Compound & System & Functional & Remark & log10 S at 400 °C (S being the uptake rate on bare Si divided by that on SiO2) & log10 S at 500 °C (S being the uptake rate on bare Si divided by that on SiO2) \\
\hline
bare Si(100), with buckled dimers (p(2×2)) versus amorphous SiO2 with 4.1 OH per nm² & initial uptake of Ge2H6 with no inhibitor, precursor at 10 Pa & transition-state theory on rev-vdW-DF2//r2SCAN+rVV10 (no better than guessing on published processes) & this method missed its lab check on sticking probabilities; first steps on ideal surfaces, not a film's selectivity; one patch of a glass that a learned potential made; the slab has a lower form; this approach missed its lab check on selectivity & 12.5 & 10.4 \\